DFT results

When scandium zirconium titanium nitride (Sc<sub>2</sub>ZrTi<sub>2</sub>N<sub>6</sub>) (Cmcm) is calculated with HSE06, the theoretical minimum vertical gap between the valence and conduction bands is 0.90 eV and the theoretical E<sub>g</sub> (with SOC) is 0.33 eV.
When a (301) slab of SrIr<sub>4</sub>Bi<sub>12</sub> intermetallic (Im-3) is calculated with r2SCAN+rVV10, the γ<sub>surf</sub> is 0.9 J m-2.
When CaEu2Ga (P4/mmm) is calculated with r2SCAN+rVV10, the maximum on-site magnetic moment is 6.93 μ_B, the volume magnetization μ<sub>0M</sub> is 0.00 T, the abs(P(E<sub>F</sub>)) is 0.00 % and the energy advantage of parallel spin alignment over the best alternative arrangement is -47 meV per magnetic atom.
When HgBeSe2 (I-42d) is calculated with HSE06, the theoretical minimum vertical gap between the valence and conduction bands is 1.89 eV, the theoretical E<sub>g</sub> (with SOC) is 1.78 eV, the density is 6.85 g/cm^3 and the energy above the lowest-energy combination of other phases is 34 meV/atom.
When bismuth iron oxide (Bi<sub>3</sub>FeO<sub>6</sub>) (Cmc2<sub>1</sub>) is calculated with r2SCAN, the atomic volume is 15 Å³/atom.
We ran r2SCAN+U on CaLaGaTiO6 (Pc) and found that its E<sub>form</sub> is -3.3 eV atom⁻¹.
When holmium scandium oxide (Ho<sub>3</sub>ScO<sub>6</sub>) (R-3) is calculated with HSE06 (remark: 4f moments left out), the magnetic moment per atom is 0.0 μB per atom.
We ran r2SCAN on the (001) surface of BaCu3O4 (Cmmm) and found that its ΔE_O* (r2SCAN) is 2.20 eV, its DFT-r2SCAN OH adsorption energy is 0.14 eV and its atomic oxygen adsorption energy minus OH adsorption energy from the r²SCAN meta-GGA is 2.06 eV.
When europium nickel silicide (EuNiSi<sub>3</sub>) (I4mm) is calculated with r2SCAN, the density is 6.02 g/cm^3, the energy above the lowest-energy combination of other phases is -17 meV/atom, the cohesive energy per atom is 4.74 eV atom⁻¹ and the DOS at E<sub>F</sub> is 0.40 per eV per atom.
When gallium titanium fluoride (GaTi<sub>2</sub>F<sub>9</sub>) (P-3m1) is calculated with r2SCAN, the modulus of rigidity (G) is 48 GPa and the Young's modulus E is 127 GPa.
We ran DD-r2SCANH with spin-orbit coupling on zinc beryllium selenide (Zn<sub>3</sub>BeSe<sub>4</sub>) (I-42m) and found that its DD-r²SCANH direct–fundamental gap difference E<sub>g</sub>,dir − E<sub>g</sub> is 0.00 eV.
We ran r2SCAN+rVV10 on a neutral indium vacancy in In<sub>4</sub>Se<sub>3</sub>S<sub>2</sub> (C2/m) and found that its change in net magnetic moment per vacancy is 0.00 μ_B.
When Cu<sub>2</sub>SnSe<sub>2</sub>S (Cmc2<sub>1</sub>) is calculated with HSE06, the theoretical minimum vertical gap between the valence and conduction bands is 0.46 eV and the theoretical E<sub>g</sub> (with SOC) is 0.44 eV.
When magnesium cadmium zinc oxide (Mg<sub>2</sub>CdZnO<sub>4</sub>) (I-42m) is calculated with r2SCAN, the E<sub>form</sub> is -2.1 eV atom⁻¹.
We ran the study of a defect (r2SCAN+rVV10, against HSE06's band edges) on an interstitial copper atom in As<sub>2</sub>Te<sub>2</sub>Se (R-3m) and found that its defect formation energy (DFE) with E<sub>F</sub> at the center of the band gap, under defect-favoring growth conditions is 0.92 eV and its energy to form the interstitial from its elemental reservoir at a mid-gap Fermi level is 0.68 eV.
When a (111) slab of Cu3Au-type Mn<sub>3</sub>Sb is calculated with RPBE, the DFT-RPBE adsorption energy E<sub>ads</sub> of N is -0.55 eV.
When lithium vanadium oxide (LiV<sub>4</sub>O<sub>10</sub>) (P1) is calculated with r2SCAN+U, the bulk modulus K is 31 GPa.
We ran r2SCAN on SrMg<sub>8</sub>Ag<sub>4</sub> intermetallic (I4/mmm) and found that its E<sub>form</sub> is -0.2 eV atom⁻¹.
We ran r2SCAN on a (111) slab of LiTiIrAl intermetallic (F-43m) and found that its γ<sub>surf</sub> is 1.6 J m-2.
When a neutral gallium vacancy in La<sub>2</sub>Au<sub>12</sub>Ga<sub>7</sub> intermetallic (P-3) (in the gallium-rich limit) is calculated with r2SCAN, the energy of formation is 0.8 eV.
When palladium telluride (Pd<sub>3</sub>Te<sub>2</sub>) (Cmcm) is calculated with PBEsol, the bulk modulus K is 128 GPa.
We ran the study of a defect (r2SCAN+rVV10, against HSE06's band edges) on an interstitial hydrogen atom in potassium zirconium oxide (K<sub>4</sub>ZrO<sub>4</sub>) (P-1) and found that its defect formation energy (DFE) with E<sub>F</sub> at the center of the band gap, under defect-favoring growth conditions is 0.38 eV and its ΔE<sub>form</sub>(H_i, q = +1, E<sub>F</sub> = E<sub>VBM</sub>) for a H<sub>2</sub> gas reservoir is -1.86 eV.
When scandium niobium chromium carbide (Sc<sub>2</sub>NbCrC<sub>3</sub>) (Cmcm) is calculated with r2SCAN, the magnetic moment per atom is 0.0 μB per atom.
We ran r2SCAN+rVV10 on a (10-14) slab of lithium tantalum niobium oxide (Li<sub>4</sub>TaNb<sub>3</sub>O<sub>12</sub>) (R3) and found that its γ<sub>surf</sub> is 1.1 J m-2.